DFT results

| compound | space group | functional | remark | mixing enthalpy with respect to I4/m CrCo4 and I4/m CrNi4 [meV per atom] |
|---|---|---|---|---|
| CrCo2Ni2 | C2/m, #12 | mBEEF | doubtful: it includes the strain energy of another functional's geometry | 61.82 |